According to r²SCAN+rVV10, a free-standing (001) film of 10 cation layers cut from rutile (P42/mnm) TiO2 (2×2 cell, with 8 HF taken up on each face per 84 Å² cell) (remark: not checked against measurements; sensitive to the arrangement of H) has an effective coordination number in cation layer 7 (counted from the face with the higher vacuum level) of 6.0, an effective coordination number in cation layer 8 (counted from the face with the higher vacuum level) of 5.9, an effective coordination number in cation layer 9 (counted from the face with the higher vacuum level) of 5.8 and an effective coordination number in cation layer 10 (counted from the face with the higher vacuum level) of 5.3.

According to r²SCAN+rVV10, an antipolar Pbca Hf$_{0.5}$Zr$_{0.5}$O$_2$ (011) slab in vacuum (8 cation layers) (indexed on a 10.0 × 5.2 × 5.1 Å cell, Hf and Zr in alternate planes, with 6 H2O taken up on each face per 73 Å² cell) (remark: not checked against measurements; some molecules are loosely bound and turn easily; sensitive to the arrangement of H) has an effective coordination number in cation layer 7 (counted from the face with the higher vacuum level) of 6.8 and an effective coordination number in cation layer 8 (counted from the face with the higher vacuum level) of 6.5.